First-principles data

a parallel bilayer of CdI2-type ZnBr2 on ZrS2 with its upper layer shifted 5/6 of the cell's long diagonal from AbC CaB stacking (sites lettered from the bottom, anions in capitals, strained to a common lattice, AbC AbC is at 1/3) was studied in r²SCAN+rVV10 (remark: not checked against measurements), where its stacking energy relative to AbC AbC equals 40.25 meV per unit cell, its distance from the top atomic plane of the lower layer to the bottom atomic plane of the upper layer equals 3.486 Å and its potential step ΔV (upper minus lower vacuum) equals 91.7 mV.